Calculated properties

Ti4Mo4C5 (Cm), Mg substituting for Ti (site 2 of 3), 1 in 8
functional: PET-OMAD-S (machine-learned potential)
substitutional energy: 1.93 eV